compound, space group, functional, largest magnetic moment from the spin density integrated over an atomic sphere [μB]
AgV4S8, Pm, r2SCAN+rVV10, 0.86